Q: What does PET-OMat-S (machine-learned potential) give for PtHfGe₂ (space group P4/nmm)?
A: The min. optical phonon freq. at Γ (imag. as negative) is 51.37 cm-1.

Q: What does HSE06 give for BaIn₂Cl₂Br₂ (space group C2/m) (lattice parameters set to In₂PbCl₂Br₂ values)?
A: The calculated bandgap energy is 3.13 eV.